First-principles data

NaBa3Ta2O9 (P-3m1), +3.6% shear strain between [1-100] and [11-20]; HSE06; DOS near E_F (about ±0.4 eV): 0.496 states/eV per atom; total energy per atom referenced to zero strain: 3.188 meV atom⁻¹; shear stress τ: 2.002 GPa
monoclinic Fe2ZrYCGe2 (Cm, No. 8); PET-OMat-S (machine-learned potential); arithmetic mean of the Voigt and Reuss shear moduli: 72.74 GPa; Hill Young's modulus E_H: 185.0 GPa; Poisson's ratio (Voigt–Reuss–Hill average): 0.272; aggregate compressional wave velocity V_P: 5.760 km s⁻¹; isotropic aggregate V_S: 3.225 km s⁻¹; Debye temperature (elastic): 431.1 K